Simulation summary

[DFT-r2SCAN] Pr2Mo4O15 in P-1: formation energy = -2.57 eV per atom
[DFT-r2SCAN] NiRu3Ga4 (112) in Pmmm, spin-unpolarized: WF = 4.77 eV
[r2SCAN+rVV10] CdZn2Te3 in Cc: modulus of rigidity (G) = 20 GPa, Young's modulus (Y) = 54 GPa
[r2SCAN+DMFT at 600 K with a fixed double counting] ScFe6Sn6 in P6/mmm: magnetic-ion share of the DMFT DOS at the gap edge where that share is smaller (0 if gapless or if a wide band sets the gap) = 0.00 %
[DFT-HSE06] ZnSnAsP in I2_12_12_1: calculated Eg = 1.20 eV
[DFT-HSE06] ErCrF6 in Fm-3m (remark: 4f levels left out): calculated direct band gap = 5.80 eV
[DFT-r2SCAN] VNi in P4/mmm: formation energy = -0.18 eV per atom
[r2SCAN+rVV10] In3AlP4 in I-42m: compression modulus = 76 GPa
[DFT-r2SCAN] Pd4TlAs3 (112) in Imm2: surface energy = 0.70 J/m^2
[DFT-r2SCAN] V3Co20B6 in Fm-3m: V/N = 9.6 Å³ per atom
[the RPA on the bulk modulus (on r2SCAN's orbitals)] SrAuIn3 in I4mm: RPA bulk modulus = 55 GPa
[DFT-r2SCAN] Mg2Ta2O7 in P21/c: calculated Eg = 3.91 eV
[DFT-r2SCAN] In4SeS5 in Imma, (112) surface: surface energy = 0.40 J/m^2
[DFT-r2SCAN] V8MoCr2 in C2/m: formation energy = -0.01 eV per atom
[r2SCAN+U] KLiFe2Si4O12 in C2: magnetization M = 0.00 μ_B/atom
[DFT-r2SCAN] MnIn4 (110) in Im-3m: WF = 4.11 eV